| formula | space group | theory | remark | result |
|---|---|---|---|---|
| Bi8Ge3O18(1 0 0) surface | P1 | r2SCAN | - | surface formation energy 0.29 J m⁻² |
| BiPdO4(3 1 0) surface | Cmmm | r2SCAN | - | surface formation energy 0.94 J m⁻² |
| Ag3Al5S9 | P1 | r2SCAN+rVV10 | - | cell volume per atom 21.1 Å³/atom |
| Sc3O | P6322 | r2SCAN | with most of the surface rearranged | elongation of the equilibrium crystal shape 1.16; particle flatness (Wulff model) 1; weighted surface energy of the Wulff shape 1.21 J m⁻²; nanoparticle formation energy (size 5 nm) -1.402 eV atom⁻¹; sphericity of the equilibrium crystal shape 0.94 |